Simulation summary

Li3(CO3)(OH) in P-1; HSE06+D3; computed minimum vertical gap between the valence and conduction bands 7.46 eV; density 2.11 g/cm³